Simulation summary

According to LDA, Zr3GaO [Cmcm] has a crystal density of 7.40 g/cm³, an E_compound − E_competing phases of -11 meV per atom and a Fermi-level density of states of 0.47 per eV per atom. According to r2SCAN, a neutral Y vacancy in YAgSi [P-62m] has a ΔM_tot per vacancy of 0.00 μ_B.